At the r2SCAN level, Ti4InGaC2 (P-6m2) shows a bulk modulus of 144 GPa. At the r2SCAN+rVV10 level, BaWS4 (P21/c) shows a bulk modulus of 29 GPa.